{"formula": "GeSi2N4", "sg": "Pm, no. 6", "case": "-1.6% uniaxial strain along [001]", "xc": "SevenNet-0+D3(BJ) (machine-learned potential)", "volume per atom [Å3/atom]": 11.0}
{"formula": "chalcopyrite TlCuSe2", "case": "-0.75% biaxial strain in the (001) plane", "xc": "GGA-PBEsol", "out-of-plane strain ε_⊥ for the (001) orientation [%]": 1.003}